With vdW-DF, we obtain for Mg2SiTe2Se2 (space group Fmm2) a shear modulus (Hill average) of 11.90 GPa, a Young's modulus (Hill average) of 30.55 GPa, a highest zone-centre vibration of the computed cell of 374.7 cm⁻¹, an energy of mixing from Mg2SiSe4 and Mg2SiTe4 in the I-42m structure of 7.962 meV/atom, a Poisson's ratio (Hill average) of 0.284 and a longitudinal speed of sound in a polycrystal of 3.322 km/s.

With PET-OMat-S (machine-learned potential), we obtain for Ta5VC6 (space group No. 164) a shear modulus (Hill average) of 181.2 GPa, a Young's modulus (Hill average) of 455.3 GPa, an elastic constant C11 of 537.5 GPa, an elastic constant C12 of 182.6 GPa, an elastic constant C13 of 212.1 GPa and an elastic constant C33 of 509.1 GPa.

Experimentally, SiO2 (amorphous) at ambient pressure has a Poisson's ratio of 0.17 (glass), a longitudinal speed of sound of 5.96 km/s (typical value for silica optical fibre) and a transverse speed of sound of 3764 m/s, or 3.764 km/s (293 K). Experimentally, SiO2 (amorphous, fused silica) at ambient pressure has a Young's modulus of 72 GPa (fibre). Experimentally, SiO2 (amorphous, glass) at ambient pressure has a shear modulus of 31 GPa. Calculations on SiO2 (space group No. 20) (at 2 GPa) with PBEsol yield a shear modulus (Hill average) of 24.63 GPa, a Young's modulus (Hill average) of 56.46 GPa, a Poisson's ratio (Hill average) of 0.146, a longitudinal speed of sound in a polycrystal of 4.988 km/s and a transverse speed of sound in a polycrystal of 3.211 km/s.

With PET-OMat-S (machine-learned potential), we obtain for CdAl2GeSbAs3 (space group No. 8) a shear modulus (Hill average) of 29.33 GPa, a Young's modulus (Hill average) of 74.52 GPa, a highest zone-centre vibration of the computed cell of 327.8 cm⁻¹, a Poisson's ratio (Hill average) of 0.270, a longitudinal speed of sound in a polycrystal of 4.495 km/s and a transverse speed of sound in a polycrystal of 2.522 km/s.

Calculations on HfNb3O6 (space group No. 148) with MACE-MPA-0 (machine-learned potential) yield a shear modulus (Hill average) of 51.27 GPa, a Young's modulus (Hill average) of 136.2 GPa, an elastic constant C11 of 197.1 GPa, an elastic constant C12 of 100.9 GPa, an elastic constant C13 of 100.6 GPa and an elastic constant C33 of 192.4 GPa.

Calculations on Ga3AsBi2 (space group No. 36) with PET-OMat-S (machine-learned potential) yield a shear modulus (Hill average) of 22.82 GPa, a Young's modulus (Hill average) of 57.44 GPa, a Poisson's ratio (Hill average) of 0.259, a longitudinal speed of sound in a polycrystal of 3.300 km/s, a transverse speed of sound in a polycrystal of 1.883 km/s and an elastic Debye temperature of 200.1 K.

With MACE-MPA-0 (machine-learned potential), we obtain for GaAl4P5 (space group No. 119) a shear modulus (Hill average) of 43.68 GPa, a Young's modulus (Hill average) of 113.2 GPa, an elastic constant C11 of 162.1 GPa, an elastic constant C12 of 40.41 GPa, an elastic constant C13 of 74.75 GPa and an elastic constant C33 of 128.7 GPa.

Calculations on Ba2LaAsO6 (space group No. 12) with PBEsol yield a shear modulus (Hill average) of 62.03 GPa, a Young's modulus (Hill average) of 162.0 GPa, a Poisson's ratio (Hill average) of 0.305, a longitudinal speed of sound in a polycrystal of 5.781 km/s and a transverse speed of sound in a polycrystal of 3.060 km/s.

With PBE0, we obtain for Sr2LaRuO6 (space group No. 148) (remark: not the ground state) a shear modulus (Hill average) of 46.30 GPa, a Young's modulus (Hill average) of 124.2 GPa, an elastic constant C11 of 223.4 GPa, an elastic constant C12 of 108.2 GPa, an elastic constant C13 of 81.75 GPa and an elastic constant C33 of 195.1 GPa.

With PBEsol, we obtain for B3N2P (space group No. 44) a shear modulus (Hill average) of 251.2 GPa, a Young's modulus (Hill average) of 575.8 GPa, a Poisson's ratio (Hill average) of 0.146, a Vickers hardness (empirical estimate) of 37.94 GPa and a longitudinal speed of sound in a polycrystal of 13.53 km/s.

With PET-MAD-S 1.6 (machine-learned potential), we obtain for RbLiGeF6 (space group P312) a shear modulus (Hill average) of 15.24 GPa, a Young's modulus (Hill average) of 39.34 GPa, an elastic constant C11 of 53.35 GPa, an elastic constant C12 of 20.55 GPa, an elastic constant C13 of 19.60 GPa and an elastic constant C33 of 56.29 GPa.

Calculations on CuAg3 (space group No. 221) with PET-OMAD-S (machine-learned potential) yield a shear modulus (Hill average) of 39.71 GPa, a Young's modulus (Hill average) of 107.6 GPa, an elastic constant C11 of 154.2 GPa, an elastic constant C12 of 108.2 GPa, an elastic constant C44 of 57.25 GPa and a Poisson's ratio (Hill average) of 0.355.

Calculations on CrP2 (space group No. 194) with PBEsol yield a shear modulus (Hill average) of 74.67 GPa, a Young's modulus (Hill average) of 192.4 GPa, an elastic constant C11 of 185.4 GPa, an elastic constant C12 of 106.0 GPa and an elastic constant C13 of 98.57 GPa.

Calculations on BaSr2S3 (space group P-3m1) with PET-OMAD-S (machine-learned potential) yield a shear modulus (Hill average) of 29.14 GPa, a Young's modulus (Hill average) of 72.54 GPa, an elastic constant C11 of 82.29 GPa, an elastic constant C12 of 25.09 GPa, an elastic constant C13 of 33.23 GPa and an elastic constant C33 of 78.79 GPa.

With SevenNet-0 (machine-learned potential), we obtain for Cs3OI (space group Pm-3m) a shear modulus (Hill average) of 7.15 GPa, a Young's modulus (Hill average) of 18.32 GPa, an elastic constant C11 of 24.37 GPa, an elastic constant C12 of 8.75 GPa, an elastic constant C44 of 6.74 GPa and a Poisson's ratio (Hill average) of 0.281.

Calculations on Al3GaTiO8 (space group No. 8) with PBEsol yield a shear modulus (Hill average) of 88.52 GPa, a Young's modulus (Hill average) of 227.0 GPa, a highest zone-centre vibration of the computed cell of 858.4 cm⁻¹, an energy of mixing from Ga4TiO8 and Al4TiO8 in the C2/m structure of 8.591 meV/atom, a Poisson's ratio (Hill average) of 0.282 and a longitudinal speed of sound in a polycrystal of 8.571 km/s.